First-principles data

compound; functional; remark; rate constant k(25 °C) per path for descent of the step by hopping [s⁻¹]; rate constant k(100 °C) per path for descent of the step by hopping [s⁻¹]; rate constant k(250 °C) per path for descent of the step by hopping [s⁻¹]; rate constant k(400 °C) per path for descent of the step by hopping [s⁻¹]
a single Au adatom at an A step (with a square microfacet) of Re(0001); transition-state theory on r2SCAN+rVV10; this method missed its lab check on barriers; 1.2e+09; 4.7e+09; 2.3e+10; 5.6e+10